otherwise uncovered (11-20) surface of GaN, reaction H2(g) + C2H5* → H* + C2H6(g) (exchange with a surface group; the molecule's H atom bonds to the surface group's C atom, and the rest of the molecule stays on the surface) at a surface Ga atom, a neighbouring N bears H, 1.14 nm² cell
functional: r2SCAN+rVV10
Bader charge of reacting C (TS): -0.59 e

H-covered diamond(110), reaction H(g) + H* → H2(g) (abstraction by a radical) at a surface C atom, 1.07 nm² cell
functional: r2SCAN+rVV10
Bader charge of reacting C (TS): -0.07 e

pristine W(110) surface, reaction Me* → CH2* + H* (ligand's decomposition on a metal; following CH4 → Me* + H), 1.13 nm² cell
functional: r2SCAN+rVV10
Bader charge of reacting C (TS): -0.73 e
Bader charge of reacting H (TS): -0.20 e

pristine Co(0001) surface, reaction NMe2* → MeN=CH2* + H* (ligand's decomposition on a metal; following HNMe2 → NMe2* + H), 0.84 nm² cell
functional: r2SCAN+rVV10
Bader charge of reacting C (TS): 0.32 e
Bader charge of reacting N (TS): -1.16 e
Bader charge of reacting H (TS): -0.12 e